DFT results

Al2O3 on In-terminated InP(001), In atom (bonded to 2 O at 2.09 to 2.25 Å and 2 P at 2.52 to 2.60 Å; 0.0 Å from the defect's centre; 0.6 Å into the InP from the interface) at an In dangling bond (backed by two P and one O) (charge +1; 0.6 Å into the InP from the interface) in a stack by PBEsol ΔSCF on HSE06 geometries (remark: atoms' shifts narrowly missed their lab check; one small model of the interface; the defect has rebonded away from its first site) => In 3d BE shift vs. the same atom without the defect 0.83 eV, initial-state contribution to the In 3d core-level shift relative to the same atom without the defect 0.89 eV, In 3d chemical shift due to final-state effects, relative to the same atom in the defect-free system -0.06 eV
hexagonal La2O3 (P-3m1), Ti on La's site, charge +2, spin 1/2, about Cs symmetry, nucleus: Ti with 4 O at 1.82 to 1.84 Å, part of the defect, 3.32 Å from the atom with the most spin by DD-PBE0 on HSE06 geometries (remark: not checked against measurements) => quadrupole coupling constant eQV_zz/h for titanium-47 54.5 MHz
TiSi2 (titanium disilicide) (Cmcm), randomly distributed O interstitials, 3.0 per 100 lattice sites, begun on the site that a later DFT search found by GGA-PBEsol => d_min(O–O) 2.49 angstrom, shortest O–Ti distance 2.02 angstrom, shortest O–Si distance 1.70 angstrom, d_min(Ti–Ti) 3.11 angstrom, shortest Ti–Si distance 2.44 angstrom, d_min(Si–Si) 2.31 angstrom
amorphous multicomponent oxide with In, Ga and Zn cations in a mole ratio of 3:2:1, In atom (bonded to 4 O; to 5 O without the defect; 2.23 Å from the defect) at an O vacancy (charge 0; the missing O was bonded to 1 In, 1 Ga and 1 Zn; nearest metals Zn at 1.6 Å, Ga at 1.6 Å, In at 2.2 Å, Ga at 3.2 Å and Ga at 3.7 Å) by LAK on r²SCAN geometries (remark: such values missed their lab check, which had only other elements; a learned potential made the glass) => C_Q(¹¹⁵In) -192 MHz